1. Cd2Mg2STe3 in Cm, monoclinic, (010) slab, 4.4 Å thin film: r²SCAN γ_surf 0.30 J/m2
2. Ti3Mo in Imma, (110) surface, 9.0 Å film: PBEsol γ_surf 2.06 J/m2
3. AuS2Tl in P4/mbm, tetragonal, (100) slab, 3.7 Å thin film: vdW-DF3-opt2 γ_surf 0.32 J/m2
4. Cr2W in P6_3/mmc, hexagonal, (10-10) slab, 8.2 Å thin film: r2SCAN+rVV10 γ_surf 3.77 J/m2
5. BaBr2H4O2 in C2/c, monoclinic, (001) slab, 11.4 Å thin film: r²SCAN γ_surf 0.22 J/m2
6. Au2Nb in P6/mmm, hexagonal, (10-10) slab, 16.0 Å thin film: LDA (remark: doubtful: it includes the strain energy of another functional's geometry) γ_surf 2.40 J/m2
7. AlMg4Pd in I422, tetragonal, (100) slab, 10.1 Å thin film: MS-B86bl γ_surf 0.92 J/m2
8. SrAs in Immm, (100) surface, 11.4 Å film: PET-OMAD-S (machine-learned potential) γ_surf 0.62 J/m2
9. Al3Nb5 in I4/mcm, tetragonal, (101) slab, 9.1 Å thin film: PET-OMAD-S (machine-learned potential) γ_surf 2.13 J/m2
10. MoNbO4 in I-4m2, tetragonal, (100) slab, 6.0 Å thin film: r²SCAN γ_surf 1.36 J/m2
11. CaGaGeRh2 in I4mm, tetragonal, (100) slab, 8.3 Å thin film: r2SCAN+SOC (remark: doubtful: it includes the strain energy of another functional's geometry) γ_surf 1.58 J/m2
12. CoSi2Zr2 in C2/m, monoclinic, (001) slab, 8.2 Å thin film: r²SCAN γ_surf 2.04 J/m2
13. full-Heusler AuBiSr2, (110) slab, 11.1 Å thin film: PET-OMAD-S (machine-learned potential) γ_surf 0.48 J/m2
14. AlFe2Pt3 in Cmmm, orthorhombic, (010) slab, 17.5 Å thin film: HISS (remark: doubtful: it includes the strain energy of another functional's geometry) γ_surf 2.01 J/m2
15. SbTeU in P4/nmm, tetragonal, (100) slab, 10.6 Å thin film: r²SCAN (remark: doubtful: it includes the strain energy of another functional's geometry) γ_surf 0.86 J/m2
16. Ba2MgP2 in Cmc2_1, orthorhombic, (100) slab, 8.9 Å thin film: r2SCAN+SOC (remark: doubtful: it includes the strain energy of another functional's geometry) γ_surf 0.85 J/m2
17. Li2GeF6 (lithium hexafluorogermanate) in P4_2/mnm, tetragonal, (101) slab, 8.1 Å thin film: r2SCAN+rVV10 γ_surf 0.47 J/m2
18. AlBNP in P3m1, (11-20) surface, 7.9 Å film: r²SCAN γ_surf 1.41 J/m2
19. YScSn in P4/nmm, (101) surface, 7.7 Å film: BEEF-vdW (remark: doubtful: it includes the strain energy of another functional's geometry) γ_surf 1.36 J/m2
20. Cu2Sc3 in P4/mmm, tetragonal, (101) slab, 12.6 Å thin film: r²SCAN γ_surf 1.58 J/m2
21. Ni3Cu in R-3m, (11-20) surface, 7.4 Å film: WC (remark: doubtful: it includes the strain energy of another functional's geometry) γ_surf 2.89 J/m2
22. Ba8IrSr6 in R-3, rhombohedral, (0001) slab, 14.1 Å thin film: r²SCAN γ_surf 0.30 J/m2
23. GaHf5 in Cmmm, orthorhombic, (010) slab, 19.6 Å thin film: HSE06 (remark: doubtful: it includes the strain energy of another functional's geometry) γ_surf 2.06 J/m2
24. InPu2Rh2 in P4/mbm, tetragonal, (100) slab, 11.1 Å thin film: MACE-MPA-0 (machine-learned potential) γ_surf 1.17 J/m2
25. LaPt in Fm-3m, cubic, (110) slab, 8.4 Å thin film: HSE06 (remark: doubtful: it includes the strain energy of another functional's geometry) γ_surf 0.99 J/m2
26. WIr5Al4 in P4/mmm, (110) surface, 8.2 Å film: PBEsol γ_surf 2.57 J/m2
27. BaCuScTe3 in P2_1/m, monoclinic, (110) slab, 7.6 Å thin film: r²SCAN γ_surf 0.41 J/m2
28. Nb2WCN2 in P-6m2, (11-20) surface, 5.9 Å film: r²SCAN γ_surf 2.94 J/m2
29. KSe2V in P6_3/mmc, hexagonal, (11-20) slab, 8.7 Å thin film: MACE-MPA-0+D3(BJ) (machine-learned potential) (remark: doubtful: the cells may differ in a second way, such as a distortion that only some of them made, so their differences needn't come from the stated change) γ_surf 0.65 J/m2
30. FeRh4Si2 in R-3m, (0001) surface, 6.6 Å film: HSE06 (remark: doubtful: it includes the strain energy of another functional's geometry) γ_surf 1.81 J/m2
31. BaClNSr in R3m, rhombohedral, (11-20) slab, 15.7 Å thin film: r2SCAN+D4+SOC γ_surf 0.68 J/m2
32. AgY3Zn2 in P4/mmm, tetragonal, (101) slab, 13.4 Å thin film: HSE06 (remark: doubtful: it includes the strain energy of another functional's geometry) γ_surf 1.34 J/m2